Calculated properties

compound; space group; case; theory; remark; result
RbKZn₂P₂; P3̄m1, No. 164; (112̄0) surface, slab thickness = 10.1 Å; SCAN+rVV10; -; calculated band gap 1.53 eV
CsSn₂Br₅; Fmmm, No. 69; neutral bromine interstitial, 32-atom cell, chemical potentials of the pure elements; r²SCAN+D3(BJ)-ATM; doubtful: it includes the strain energy of another functional's geometry; defect formation energy 0.77 eV
Sn₂AsTe; R3m, No. 160; (112̄0) surface, slab thickness = 8.2 Å; vdW-DF-cx; -; work function 4.34 eV
ReAl₁₂; Im3̄, No. 204; (001) surface, slab thickness = 3.7 Å; LDA; -; work function 4.07 eV
Nb₂B₃; C2/c, No. 15; hafnium-for-niobium substitution (12-fold site), site fraction 1/20; HSE06; -; density of states within about 0.4 eV of the Fermi level 0.239 states/eV per atom
Zr5Fe4Rh; P4/mmm; (101) surface, 6.2 Å film; r2SCAN; doubtful: it includes the strain energy of another functional's geometry; surface energy 2.17 J/m²
Ba2GeNAs; P21/m; neutral H interstitial, 40-atom cell, from the pure elements; rev-vdW-DF2; -; defect formation energy 0.16 eV
TaFeB₄; P6/mmm, No. 191; (112̄0) surface, slab thickness = 4.6 Å; PET-OMat-S (machine-learned potential); -; surface energy 2.47 J/m²
IrCoPtAl; P4mm, No. 99; (110) surface, slab thickness = 3.9 Å; PBEsol; doubtful; spin polarisation near the Fermi level -40.69 %
InAl4P5; I-4; (100) surface, 4.4 Å film; AM05; doubtful: it includes the strain energy of another functional's geometry; surface energy 1.17 J/m²
Sc5Sb4Se; Immm; neutral Sb-on-Sc antisite (site 2 of 3), 30-atom cell, from the pure elements; r2SCAN; -; defect formation energy 3.61 eV
HfZrS2Te2; C2/m; -; r²SCAN+D3(BJ); -; density of states within about 0.2 eV of the Fermi level 0.104 states/eV per atom